DFT results

RPBE run on interstitial O atom at the 48.9° asymmetric Σ51 grain boundary (1 -4 0)/(-10 -2 7) of bcc Mo, position 36 in the MLIP stability order of 121 sites (most stable = 1), coverage of 0.81 solute atoms per nm² (remark: not checked against measurements) finished: segregation energy from its most stable site in bulk Mo (negative if bound) = -1.85 eV